Computed values

In on Al's site near the interface of Al2O3 on As-terminated In0.5Ga0.5As(001), in amorphous Al<sub>2</sub>O<sub>3</sub>, 5.1 Å from interface 1, where the upper (001) face of In<sub>0.5</sub>Ga<sub>0.5</sub>As, terminated by As, meets Al<sub>2</sub>O<sub>3</sub>, with 5 bonds to O by HSE (remark: one site in one model; one charge is only metastable; the glass itself may hold the carrier; includes a wider rearrangement of the stack; not converged with the cell's size; this method missed its lab check; includes rebonding) -> ΔQ (0/-1) 25.4 amu^½ Å
baddeleyite-type hafnium oxide, vacancy–tungsten complex (V<sub>O</sub>–W<sub>Hf</sub>), O site, CN = 4 (Hf), d<sub>avg</sub> = 2.20 Å, M = 2 μB (q = 0), 3 μB (q = -1), metastable at q = -1 by HISS -> ΔQ (0/-1) 2.67 amu^½ Å, largest atomic displacement between the 0 and -1 charge states 0.13 Å
rutile tin dioxide (P4<sub>2</sub>/mnm), substitutional nitrogen on the oxygen site (N<sub>O</sub>), total spin moment of 0 μB in the +5 charge state and 1 μB in the +4 charge state by r²SCAN (remark: it has rearranged away from the named sites; the same atoms are lower as another defect; an unsure charge correction; one charge would lose its carrier to a band) -> ΔQ (+5/+4) 4.10 amu^½ Å, largest atomic displacement between the +5 and +4 charge states 0.26 Å
α-alumina (R-3c), substitutional carbon on the oxygen site (C<sub>O</sub>), spin state with total moment 1 μB for defect charge -1 and 0 μB for defect charge -2, metastable form of the defect at charge -2 by HSE -> ΔQ (-1/-2) 1.28 amu^½ Å, largest atomic displacement between the -1 and -2 charge states 0.10 Å
O vacancy near the interfaces of Al<sub>2</sub>O<sub>3</sub> over SiO<sub>2</sub> on Si(001), interface 4 between the lower (001) face of Si and amorphous SiO<sub>2</sub>, 1.4 Å into the SiO<sub>2</sub>, 2 Si nearest neighbours by HSE (remark: one site in one model; one charge is only metastable; includes a wider rearrangement of the stack; this method missed its lab check; includes rebonding) -> ΔQ (+2/0) 25.4 amu^½ Å
periclase (magnesium oxide), substitutional gold on the magnesium site (Au<sub>Mg</sub>), total spin moment of 2 μB in the +1 charge state and 1 μB in the 0 charge state by DD-r2SCAN (remark: the spin is unsure) -> ΔQ (+1/0) 1.60 amu^½ Å, largest atomic displacement between the +1 and 0 charge states 0.20 Å
BN (F-43m), C on B's site, net spin 1 μB at charge 0 and 0 μB at charge -1 by r²SCAN (remark: one charge is never the lowest (negative U)) -> ΔQ (0/-1) 2.21 amu^½ Å, largest atomic displacement between the 0 and -1 charge states 0.49 Å
oxygen vacancy near the HfO<sub>2</sub>/Ge(001) interface, lower Ge(001) face, interface 2 with a-HfO<sub>2</sub>, site 3.5 Å into the HfO<sub>2</sub>, bonded to 3 Hf by HSE (remark: one site in one model; the defect moves or rebonds away from this site; a lower structure may be missing; this method missed its lab check; includes rebonding) -> ΔQ (+2/0) 13.1 amu^½ Å
4H-silicon carbide, fluorine–magnesium complex (F<sub>i</sub>–Mg<sub>Si</sub>), at the h site of Si, total magnetic moment 1 μ_B for q = -2 and 0 μ_B for q = -3 by HISS (remark: one charge is never the lowest (negative U); the pair isn't bound at some charges) -> ΔQ (-2/-3) 1.45 amu^½ Å, largest atomic displacement between the -2 and -3 charge states 0.19 Å
α-gallium nitride, sulfur–fluorine complex (S<sub>N</sub>–F<sub>N</sub>), total spin moment of 1 μB in the +2 charge state and 0 μB in the +1 charge state by HISS (remark: one charge is never the lowest (negative U); the pair isn't bound at some charges) -> ΔQ (+2/+1) 3.73 amu^½ Å, largest atomic displacement between the +2 and +1 charge states 0.46 Å
ordered Hf<sub>0.5</sub>Zr<sub>0.5</sub>O<sub>2</sub> (Pc), substitutional rhodium on the hafnium site (Rh<sub>Hf</sub>), spin state with total moment 1 μB for defect charge -4 and 0 μB for defect charge -5, metastable form of the defect at charge -4 by HSE (remark: it has rearranged away from the named sites; one charge is never the lowest (negative U)) -> ΔQ (-4/-5) 3.31 amu^½ Å, largest atomic displacement between the -4 and -5 charge states 0.26 Å
carbon (C) (Fd-3m), substitutional sodium (Na<sub>C</sub>), spin state with total moment 0 μB for defect charge +1 and 1 μB for defect charge 0, metastable form of the defect at charge 0 by r²SCAN (remark: the spin is unsure; may be a broken-symmetry spin state) -> ΔQ (+1/0) 1.08 amu^½ Å, largest atomic displacement between the +1 and 0 charge states 0.19 Å
2H-WSe2 (P63/mmc), P on Se's site, net spin 1 μB at charge 0 and 0 μB at charge -1 by HSE -> ΔQ (0/-1) 1.02 amu^½ Å, largest atomic displacement between the 0 and -1 charge states 0.04 Å
cubic indium oxide, substitutional silver on the indium site (Ag<sub>In</sub>), In site, CN = 6 (O), d<sub>avg</sub> = 2.19 Å, M = 1 μB (q = +1), 0 μB (q = 0), metastable at q = +1 by r²SCAN -> ΔQ (+1/0) 1.78 amu^½ Å, largest atomic displacement between the +1 and 0 charge states 0.17 Å
a Ga vacancy near the interface of pseudomorphic In0.5Ga0.5As on InP(001), 2.3 Å into the In0.5Ga0.5As from interface 1, at a site bonded to 4 As by HSE (remark: one site in one model; one charge is only metastable; the defect moves or rebonds away from this site; not converged with the cell's size; this method missed its lab check; includes rebonding) -> ΔQ (+3/+1) 32.9 amu^½ Å
m-zirconia, substitutional strontium on the zirconium site (Sr<sub>Zr</sub>), spin state with total moment 0 μB for defect charge 0 and 1 μB for defect charge -1, metastable form of the defect at charge 0 by HSE (remark: one charge is never the lowest (negative U)) -> ΔQ (0/-1) 4.01 amu^½ Å, largest atomic displacement between the 0 and -1 charge states 0.52 Å
α-quartz SiO2 (P3221), Tc on Si's site, net spin 3 μB at charge -2 and 4 μB at charge -3, in a metastable form at charge -2 by HISS (remark: an unsure charge correction) -> ΔQ (-2/-3) 4.05 amu^½ Å, largest atomic displacement between the -2 and -3 charge states 0.40 Å
cubic gallium phosphide, substitutional iridium on the gallium site (Ir<sub>Ga</sub>), spin state with total moment 0 μB for defect charge 0 and 1 μB for defect charge -1, metastable form of the defect at charge -1 by HSE (remark: the spin is unsure) -> ΔQ (0/-1) 1.81 amu^½ Å, largest atomic displacement between the 0 and -1 charge states 0.09 Å
β-gallium oxide, hydrogen–carbon complex (H<sub>i</sub>–C<sub>O</sub>), O site, CN = 3 (Ga), d<sub>avg</sub> = 1.91 Å, M = 0 μB (q = +1), 1 μB (q = 0), metastable at q = +1 by HSE (remark: one charge is never the lowest (negative U)) -> ΔQ (+1/0) 6.42 amu^½ Å, largest atomic displacement between the +1 and 0 charge states 0.83 Å
diamond-cubic Ge (Fd-3m), N on Ge's site next to Sn on Ge's site, net spin 0 μB at charge +1 and 1 μB at charge 0 by HISS -> ΔQ (+1/0) 0.90 amu^½ Å, largest atomic displacement between the +1 and 0 charge states 0.02 Å
wurtzite zinc oxide, substitutional ruthenium on the zinc site (Ru<sub>Zn</sub>), total spin moment of 5 μB in the +1 charge state and 4 μB in the 0 charge state by HSE -> ΔQ (+1/0) 2.55 amu^½ Å, largest atomic displacement between the +1 and 0 charge states 0.19 Å
rhombohedral perovskite lanthanum aluminate, substitutional magnesium on the aluminum site (Mg<sub>Al</sub>), total spin moment of 1 μB in the 0 charge state and 0 μB in the -1 charge state by DD-r2SCAN -> ΔQ (0/-1) 2.66 amu^½ Å, largest atomic displacement between the 0 and -1 charge states 0.18 Å
wurtzite aluminum nitride, vacancy–calcium complex (V<sub>Al</sub>–Ca<sub>Al</sub>), total spin moment of 2 μB in the +2 charge state and 1 μB in the +1 charge state by DD-r2SCAN (remark: the same atoms are lower as another defect) -> ΔQ (+2/+1) 1.39 amu^½ Å, largest atomic displacement between the +2 and +1 charge states 0.14 Å
interstitial H in the GeO<sub>2</sub>/Ge(110) interface region, 2.4 Å from interface 2 into the Ge, q = +1: bonded to 2 Ge, q = -1: bonded to 1 Ge by HSE (remark: one site in one model; this method missed its lab check; includes rebonding) -> ΔQ (+1/-1) 8.7 amu^½ Å